First-principles data

r2SCAN on r2SCAN+rVV10 geometries run on a free-standing (-111) film of 6 cation layers cut from monoclinic (P21/c) HfO2, 2×1 cell, bare, doped with 1 Si for Hf per 87 Å² cell, dopants in the middle layers (remark: not checked against measurements) finished: solution energy with α-cristobalite consumed and monoclinic HfO2 released = 2.350 eV per Si, absolute value of the change in the vacuum potential jump on dopant incorporation = 0.24 eV
r2SCAN+rVV10 run on Pca2_1 ZrO2 (100) slab in vacuum (6 cation layers), polar axis c, 1×2 cell, bare, doped with 1 Si for Zr per 51 Å² cell, dopants in the second cation layer (remark: not checked against measurements; includes the doped film's leaving its phase) finished: solution energy with α-cristobalite consumed and monoclinic ZrO2 released = 0.095 eV per Si, dopant-induced shift in the vacuum-level step ΔE_vac (dopant side minus far side) = -0.06 eV
PBEsol on r2SCAN+rVV10 geometries run on Pca2_1 Hf0.5Zr0.5O2 (001) slab in vacuum (6 cation layers), polar axis c, Hf and Zr in alternate planes, 1×2 cell, with 2 × (OH⁻ added on the positive face and H⁺ added on the negative face), doped with 1 Si for Hf per 53 Å² cell, dopants in the outermost cation layer at the polarization's positive face (remark: not checked against measurements) finished: solution energy with α-cristobalite consumed and monoclinic HfO2 released = 0.012 eV per Si